Simulation summary

Calculations on tetragonal Ir1 Nb1 Ni2 Ta2 [I4mm] with DFT (PBEsol) yield a longitudinal speed of sound in a polycrystal of 4.840 km/s, a transverse speed of sound in a polycrystal of 2.298 km/s and an elastic Debye temperature of 315.7 K. Calculations on TiRu2IrAl2 [Cmmm] with DFT (PBEsol) yield a longitudinal speed of sound in a polycrystal of 6.271 km/s, a transverse speed of sound in a polycrystal of 3.481 km/s and an elastic Debye temperature of 483.9 K.